Simulation summary

Calculations on an O atom (neighbours Ga at 1.84 Å (which has 4 O), Zn at 1.94 Å (4 O), In at 2.12 Å (5 O)) in amorphous InGaZnO4 of low density (4.75 g/cm³) (defect-free, quenched sample 8, 1 eV broadening, energy scale calibrated to ZnO's measured peak) with LAK with a full core hole on r²SCAN geometries (remark: not checked against measurements; a learned potential made the glass) yield a peak absorption cross section at the oxygen K edge (1st peak out of 3) of 0.80 Mb, a cross section at the 2nd of 3 maxima in the O K-edge NEXAFS of 0.86 Mb and a photoabsorption cross-section σ at the 3rd of 3 O K-edge peaks of 0.38 Mb. With rev-vdW-DF2, we obtain for the band of the bend of OH bonded to Hf (one mode per cell) at the reacting site after the step O-HfCl(OH)2* + H2O → O-Hf(OH)3* + HCl (earlier: HfCl4 binds at O-H and loses Cl as HCl, then H2O replaces the grafted group's Cl with OH, releasing HCl (twice)) on OH-terminated α-cristobalite SiO2(101) with 4.9 single Si-OH groups per nm² (cell area 1.6 nm²) (remark: not checked against measurements; the product may have lower forms; less sure, as it couples to atoms that were held) a surface-normal component of the infrared intensity per cell of 9.6 km/mol. Calculations on MoO2I2 + H2O2 → MoO2(OOH)I + HI (gas-phase protonolysis) with transition-state theory with Eckart tunneling on PBE0-D3(BJ)//ωB97X-D3(BJ) (remark: the same calculation in ωB97M-V missed its lab check on rates) yield a common logarithm of the high-pressure limiting rate coefficient in cm³ molecule⁻¹ s⁻¹ at 100 °C of -20.8, a common logarithm of the high-pressure limiting rate coefficient in cm³ molecule⁻¹ s⁻¹ at 200 °C of -19.6, a common logarithm of the high-pressure limiting rate coefficient in cm³ molecule⁻¹ s⁻¹ at 300 °C of -18.7 and a common logarithm of the high-pressure limiting rate coefficient in cm³ molecule⁻¹ s⁻¹ at 400 °C of -18.1. With harmonic transition-state theory on r²SCAN+rVV10//rev-vdW-DF2, we obtain for the Mo((CH3)3CN)2(N(CH3)2)2* → Mo((CH3)3CN)2(N(CH3)2)* + N(CH3)2* step on Mo(110) with a preadsorbed CH3 layer of 5.7 nm⁻² (surface cell area 1.75 nm²) (remark: the same calculation in rev-vdW-DF2 missed its lab check on clean surfaces' barriers; the saddle has no imaginary mode on a rigid slab; getting through the layer probably has a higher barrier; may be too fast, as any rise to the separated fragments isn't counted) a log10(k_f/s⁻¹) at 200 °C of 3.6, a log10(k_f/s⁻¹) at 300 °C of 4.0, a log10(k_f/s⁻¹) at 400 °C of 4.2 and a log10(reaction probability per collision from the gas) at 300 °C, site blocking by the layer ignored of -6.9. With PBEsol on r²SCAN geometries, we obtain for an interstitial Sc in organosilicate glass (SiCOH) where methyl groups number one-third of the Si atoms (lowest-energy site per supercell, averaged over supercells) (remark: not checked against measurements; the glass is a bond-switching model) a trap level E_t − E_v (2+/+) of 1.43 eV and a trap level E_t − E_v (+/0) of 4.35 eV. Calculations on 4-layer GaS with AbbA CaaC AbbA BaaB stacking (registry given bottom first, anions in caps) with optB86b-vdW (remark: not checked against measurements) yield a valence band edge E_v relative to the vacuum above the top surface of -5.901 eV and a CBM vs. vacuum (top surface) of -4.103 eV. Calculations on interstitial H in amorphous Al-Sn-Zn oxide (Al:Sn:Zn = 1:2:4) (mean over sites) with r²SCAN + transition-state theory (remark: a learned potential made the glass; not checked against measurements) yield a log10 of the intersite proton jump rate in Hz at 100 °C, lowest-barrier hop between O sites, charge state +1 of 5.8, a log10 of the intersite proton jump rate in Hz at 250 °C, lowest-barrier hop between O sites, charge state +1 of 7.8 and a log10 of the intersite proton jump rate in Hz at 400 °C, lowest-barrier hop between O sites, charge state +1 of 9.0. With DFT-r2SCAN, we obtain for an yttrium-for-hafnium substitution in HfN (hafnium nitride) (Fm-3m, no. 225) (Δμ_i ≤ 0 and vacancy E_f ≥ 0 as the only bounds on the rich limits, no limits from other compounds) (remark: not checked against measurements) a solution energy of Y under Hf-rich conditions, relative to bulk Y of -0.56 eV and a solution energy of Y under N-rich conditions, relative to bulk Y of -1.45 eV. With r²SCAN on HSE06 geometries, we obtain for Zn on Ga's site next to interstitial H in zinc-blende GaP (F-43m) (charge -1, spin 1/2, about Cs symmetry, nucleus: Ga with 4 P at 2.37 to 2.58 Å, with the most spin) (remark: this charge is never the stable one) an atomic spin population (Voronoi partitioning) of 0.255 electrons. With binary-encounter-Bethe (BEB) theory on G0W0 levels//ωB97X-D3(BJ), we obtain for gaseous COS (name: carbonyl sulfide) (remark: not checked against measurements) a total electron-impact ionization cross section at 100 eV of 6.09 Å², a total electron-impact ionization cross section at 200 eV of 4.92 Å², a total electron-impact ionization cross section at 500 eV of 2.93 Å² and a total electron-impact ionization cross section at 1000 eV of 1.79 Å². Calculations on H_i near the a-Al2O3/bixbyite In2O3(001) interface (1.2 Å from interface 1 in a-Al2O3, bonded to 1 O for q = +1 and to 2 In for q = -1) with DFT-HSE06 (remark: one site in one model; one charge is only metastable; its depth differs with its charge; this method missed its lab check) yield a (+1/-1) charge-transition level measured from the valence-band top of bixbyite In2O3 of 3.81 eV, a transition level below conduction band of bixbyite In2O3 (+1/-1) of -1.21 eV, an ε(+1/-1) − E_VBM, a-Al2O3 of 3.93 eV and an energy from the +1/-1 transition level up to the amorphous Al2O3 CBM of 1.50 eV. With DFT-r2SCAN, we obtain for ZrAl3 (zirconium trialuminide) (I4/mmm, no. 139) (D0_23, relaxed tension along [100]) a true tensile stress at 1% strain of 2.00 GPa, a true tensile stress at 2.5% strain of 4.89 GPa, a true tensile stress at 5% strain of 9.32 GPa, a true tensile stress at 7.5% strain of 13.1 GPa and a true tensile stress at 10% strain of 16.4 GPa. With DFT-HSE06, we obtain for a gallium-for-tantalum substitution in Aurivillius-phase strontium bismuth tantalate (Cmc21, no. 36) a shortest Ga–O separation, defect charge +2 of 1.86 Å, a distance of the Ga atom from the lattice site, charge +2 of 0.32 Å, a shortest Ga–O separation, defect charge +1 of 1.84 Å, a distance of the Ga atom from the lattice site, charge +1 of 0.41 Å, a shortest Ga–O separation, defect charge 0 of 1.85 Å and a distance of the Ga atom from the lattice site, charge 0 of 0.32 Å. With r²SCAN with HSE06 band edges, we obtain for Pb on Ge's site in alpha-quartz GeO2 (P3121) a most positive stable charge of 1 e and a lowest charge state that is stable of -2 e. With PBEsol ΔSCF on r²SCAN+rVV10 geometries, we obtain for a surface Ti atom (bonded to 8 Si, and to Cl of the adsorbate; 0.1 Å above the adsorbate-free surface's top heavy atom; one of 2 alike) beside reacted SnCl4 (split into Cl2Sn (on Si and Ti) and 2 × Cl (on Ti)) on bare TiSi2 (001) substrate (C54 phase) (surface concentration Γ = 0.64 nm⁻²) (remark: its lab check passed, but had no case like this; the thin slab distorts; the surface is metastable, as it has a lower form; its calibration, in a metal, may not carry over; other products may be lower) a Ti 2p3/2 binding energy (referenced to the Fermi level, calibrated to one measured line) of 454.20 eV. Calculations on BCl3 adsorbed on GaN(10-10) whose surface Ga and N atoms each bind a single F and a single H, respectively (coverage 1.01 per nm², reacted: split into BFCl2 (with F from the surface, unbound) and Cl (on Ga), 1 B-Cl bond opened) with RPBE-D3//r²SCAN+rVV10 (remark: not checked against measurements; other products may be lower) yield an adsorption energy with surface reaction, referenced to the gas-phase molecule (exothermic negative) of -1.22 eV. Calculations on the band of the skeletal bend at CH bonded to two C and Ru (mixed with the antisymmetric Ru-C stretch of CH bonded to two C and Ru; one mode per cell) at the reacting site after the step N-H* + Ru(EtCp)(dmpd) → N-Ru(EtCp)* + Hdmpd (dmpd = 2,4-dimethylpentadienyl) on β-Si3N4(0001) covered with NH2 (6.0 nm⁻²) and NH (6.0 nm⁻²) (cell area 1.5 nm²) with r²SCAN+rVV10 (remark: not checked against measurements; the product may have lower forms) yield a surface-normal component of the infrared intensity per cell of 0.7 km/mol. Calculations on an ordered monolayer of the thiol C6HF5S (R-SH → RS* + ½ H2, R = pentafluorophenyl) on bare W(110) (2.83 molecules per nm², 1 per cell) with optB88-vdW on rev-vdW-DF2 geometries (remark: not checked against measurements; noisy by about 0.05 eV) yield a φ (uncoated substrate) of 5.06 eV. Calculations on an O vacancy near the interface of SiO2 on the polar faces of GaN (1.1 Å into the amorphous SiO2 from interface 2, the N face, (000-1), of GaN against SiO2, total charge 0, reaction: Si-Si + H2O → Si-OH + H-Si) with DFT-r2SCAN (remark: one path at one site in one model; an end point may not be fully relaxed; the path dips below its end; not checked against measurements) yield a reverse reaction barrier of 1.57 eV and an energy of reaction (final minus initial state) of 0.43 eV. Calculations on the reaction Ge-H* + SiH3(NiPr2) → Ge-NiPr2* + SiH4 (ligand's swap with surface hydrogen) on H-passivated Ge(100)-(2×1), each dimer atom bonded to one H (1.28 nm² surface cell) with rev-vdW-DF2//r²SCAN+rVV10 (remark: not checked against measurements) yield a forward reaction barrier from the adsorbed state of 1.64 eV, a transition-state energy relative to the separated reactants of 1.20 eV, a reverse barrier from the adsorbed products of 0.98 eV and a max(E_j − E_i) over all states i and later states j of the reaction path, including the desorbed state of 1.64 eV. With harmonic transition-state theory on rev-vdW-DF2, we obtain for the formation of Mo(NH2)(CO)4* and CO* from Mo(NH2)(CO)5* on the Mo/N-terminated (001) facet of β-phase Mo2N (remark: this method missed its lab check on barriers; only an estimate, as no saddle converged) a log10(k_f/s⁻¹) at 200 °C of 12.2, a log10(k_f/s⁻¹) at 300 °C of 12.3 and a log10(k_f/s⁻¹) at 400 °C of 12.4. With HSE06 on r²SCAN geometries, we obtain for an O atom (bonded to 4 Zn; 3.78 Å from the defect) at an O vacancy holding one H (charge -1; as H on metal; the missing O was bonded to 1 In and 3 Zn; nearest metals Zn at 1.8 Å, Zn at 2.0 Å, Zn at 2.2 Å, In at 2.7 Å and Zn at 3.0 Å) in amorphous In-Zn oxide (In:Zn = 1:5) (remark: such values missed their lab check; a learned potential made the glass; it may ionize in a larger cell; metals trap two of the electrons, and in HSE06 such forms are almost never as stable as charge +1; includes a lasting rearrangement of the glass) a C_Q(¹⁷O) of 3.35 MHz. Calculations on the reaction As-As + HF → As-F + H-As of one molecule with one As-As bond in amorphous-phase As2Se3 (at one 2.57 Å bond picked for a low product, with the attacked As bonded to 2 Se and 1 As, and the leaving As to 2 Se and 1 As at angles of 97° and 98° to the bond) with r²SCAN+rVV10 (remark: not checked against measurements; a learned potential made the glass) yield an energy of the molecular precursor state relative to the gas-phase molecule plus the empty glass of -0.33 eV. Calculations on a tungsten interstitial defect in ordered Ga0.25Al0.75P (P-43m, no. 215) (ordered alloy, at the chemical-potential limit that minimizes the defect formation energy, μ_W = 0 eV referenced to the element) with r²SCAN with HSE06 band edges (remark: a lower state may be missing; the defect may not keep this charge in a larger cell; an unsure finite-size correction; not checked against measurements) yield a formation energy in the +4 charge state with the Fermi level at the valence band maximum of 3.08 eV. With rev-vdW-DF2//r²SCAN+rVV10, we obtain for the reaction Zr(OH)3* + F* + H2O(g) → Zr(OH)4* + HF(g) at a top Zr atom (originally bonded to 6 F; already out on the surface, 6.4 Å from its lattice site) on fluorine-terminated m-ZrO2(-111) with a F surface density of 18.0 nm⁻² (1.33 nm² cell of a rebuilt version of the surface) (remark: not checked against measurements; a state may be metastable; includes a rearrangement of the surface; the surface has many rebuilt forms, and lower ones may exist; the surface is metastable, as it has a lower form) a reaction energy of the ligand's uptake of 0.04 eV. With LAK on r²SCAN geometries, we obtain for an O atom (bonded to 3 In; 2.93 Å from the defect) at an O vacancy holding one H (charge +1; as H on metal; the missing O was bonded to 1 In and 2 Zn; nearest metals Zn at 1.9 Å, Zn at 2.0 Å, In at 2.3 Å, Zn at 2.8 Å and Zn at 3.1 Å) in amorphous indium gallium zinc oxide with an atomic ratio of In:Ga:Zn = 5:1:6 (remark: such values missed their lab check; a learned potential made the glass; includes a lasting rearrangement of the glass) a C_Q(¹⁷O) of 5.00 MHz. Calculations on the gas-phase reaction SnCpMe3 → SnCpMe2 + Me with a collision-limit estimate on r²SCAN-D4//PBE0-D3(BJ) (remark: not checked against measurements) yield a log10 of the upper limit to the high-pressure-limit rate constant (s⁻¹) at 400 °C of -1.1. Calculations on a defect pair of a tantalum-for-hafnium substitution and an aluminum-for-hafnium substitution in HfO2 (hafnium oxide) (Pca21, no. 29) (charge -1, spin 1/2, about C1 symmetry, nucleus: O with 1 Al at 2.04 Å, 2 Hf at 2.15 to 2.28 Å and 1 Ta at 2.26 Å, 2.26 Å from the atom with the most spin) with DD-PBE0 on HSE06 geometries (remark: the electron may be partly the host's own) yield an isotropic part of the ¹⁷O hyperfine tensor of -0.51 MHz, an axial component of the ¹⁷O hyperfine tensor, (A∥ − A_iso)/2 of -4.06 MHz, a ¹⁷O quadrupolar coupling constant C_Q of -1.33 MHz and an atomic spin population (Voronoi partitioning) of 0.037 electrons. Calculations on an O atom (bonded to 2 Ga and 1 Zn at 1.83 to 1.90 Å) in a-GaZnO (Ga:Zn = 2:1) (pristine, quenched model 4) with HSE06 on r²SCAN geometries (remark: such values missed their lab check; a learned potential made the glass) yield a C_Q(¹⁷O) of 5.09 MHz. With ωB97M-V/C-PCM//B3LYP-D4, we obtain for the conversion of NH2OH and GeH(GeH3)3 to Ge(GeH3)3(ONH2) and H2 in an aqueous medium (solutes in molecular (undissociated) form, 1 M in pure water, implicit solvation only) (remark: checked against only a few measurements) a ΔG_rxn at 25 °C of 12.9 kJ mol⁻¹. Calculations on a vanadium interstitial defect in TaSi2 (tantalum disilicide) (P6222, no. 180) with RPBE on r²SCAN geometries (remark: not checked against measurements) yield a dissolution energy of V, referenced to bulk V of 3.47 eV. With DFT-r2SCAN, we obtain for C on Si's site next to Ga on Si's site in 4H-SiC (P63mc) (4H polytype, charge -1, Cs symmetry, local vibrational mode: the 4th highest of 4, mainly a stretch of C-C, in a phonon gap) (remark: its lab check passed, but had no case like this) a harmonic isotope shift ν(¹³C) − ν(¹²C) for substitution of the defect C atom of -2.6 1/cm and a ¹²C→¹³C isotope shift of the harmonic frequency for one C atom 1.69 Å from the defect's C of -12.5 1/cm.